DFT results

compound, case, theory, remark, result
oxygen vacancy near the a-Hf0.5Zr0.5O2/a-SiO2 interface, "5.4 Å into the amorphous SiO2 from interface 1, total charge 0, reaction: Si-Si + H2 → Si-H + H-Si", r²SCAN + harmonic transition-state theory, one path at one site in one model; only H's modes are counted; no tunnelling; not checked against measurements, forward H/D kinetic isotope effect at 125 °C 1.4; forward H/D kinetic isotope effect at 400 °C 1.7
a Si dangling bond (backed by two Si and one O) near the interface of HfO2 on Si(001), "0.4 Å into the Si from interface 1, the upper (001) face of Si against HfO2, total charge -1, reaction: Si-H → H in one of that atom's back bonds", r²SCAN + harmonic transition-state theory, "one path at one site in one model; a carrier stays in the bands, so the reacting atoms have another charge; only H's modes are counted; no tunnelling; the same calculation in HSE06 missed its lab check", forward H/D kinetic isotope effect at 125 °C 1.9; forward H/D kinetic isotope effect at 400 °C 1.6
ordinary near-interfacial Si–Si bond in a SiO2-on-Si0.5Ge0.5(001) stack (Si0.5Ge0.5 strained to a∥ = a_Si), "1.6 Å into the Si0.5Ge0.5 from interface 1, total charge 0, reaction: Si-Si + NH3 → Si-NH2 + H-Si", r²SCAN + harmonic transition-state theory, one path at one site in one model; an end point may not be fully relaxed; the start differs between HSE06 and r2SCAN; only H's modes are counted; no tunnelling; not checked against measurements, forward H/D kinetic isotope effect at 125 °C 4.5; forward H/D kinetic isotope effect at 400 °C 2.6
an O vacancy near the interface of orthorhombic HfO2(100) on amorphous SiO2, "5.0 Å into the amorphous SiO2 from interface 1, total charge 0, reaction: Si-Si + H2O → Si-OH + H-Si", r²SCAN + harmonic transition-state theory, "one path at one site in one model; may include a change elsewhere in the stack; the start differs between HSE06 and r2SCAN; only H's modes are counted, with one too many at the saddle; no tunnelling; not checked against measurements", forward H/D kinetic isotope effect at 125 °C 1.8; forward H/D kinetic isotope effect at 400 °C 1.4
an O vacancy near the interface of Al2O3 on In-terminated InP(001), "2.5 Å into the amorphous Al2O3 from interface 1, the upper cation-terminated (001) face of InP against Al2O3, total charge +1, reaction: H in the O vacancy → the vacancy + H on a nearby anion", r²SCAN + harmonic transition-state theory, one path at one site in one model; only H's modes are counted; no tunnelling; not checked against measurements, "forward H/D kinetic isotope effect at 125 °C 2.3; forward H/D kinetic isotope effect at 400 °C 1.8; reverse-rate isotope ratio, H over D, at T = 125 °C 3.8; reverse-rate isotope ratio, H over D, at T = 400 °C 2.3"
an O vacancy near the interface of amorphous La2O3 on amorphous HfO2, "1.2 Å into the amorphous La2O3 from interface 1, total charge +1, reaction: H in the O vacancy → the vacancy + H on a nearby anion", r²SCAN + harmonic transition-state theory, one path at one site in one model; an end point may not be fully relaxed; may include a change elsewhere in the stack; only H's modes are counted; no tunnelling; not checked against measurements, "forward H/D kinetic isotope effect at 125 °C 1.3; forward H/D kinetic isotope effect at 400 °C 1.4; reverse-rate isotope ratio, H over D, at T = 125 °C 3.5; reverse-rate isotope ratio, H over D, at T = 400 °C 2.2"
near-interface N-Ga3 dangling bond for HfO2 on GaN(0001), "1.2 Å into the GaN from interface 2, the N face, (000-1), of GaN against HfO2, total charge 0, reaction: N• + H2 → N-H + H", r²SCAN + harmonic transition-state theory, "one path at one site in one model; the released atom ends up bonded, not free; only H's modes are counted; no tunnelling; not checked against measurements", forward H/D kinetic isotope effect at 125 °C 2.8; forward H/D kinetic isotope effect at 400 °C 2.2
missing O atom near the interface of SiO2 on a relaxed Si0.25Ge0.75(001) substrate, "0.1 Å into the Si0.25Ge0.75 from interface 1, total charge 0, reaction: Si-Si + H2 → Si-H + H-Si", r²SCAN + harmonic transition-state theory, one path at one site in one model; may include a change elsewhere in the stack; the reactants have a lower arrangement; only H's modes are counted; no tunnelling; not checked against measurements, forward H/D kinetic isotope effect at 125 °C 2.0; forward H/D kinetic isotope effect at 400 °C 2.0